r2SCAN predicts that Fe3Ni2 (#164) (on the lattice of Al3Ni2) has a mean distance to the nearest neighbour of 2.404 Å and a mean distance from the Fe site to its first shell of neighbours of 2.606 Å.
HSE06 gives Al5GaN5As (#1) (-2.4% biaxial strain in the (001) plane) a mean electron mass of 0.28 m_e.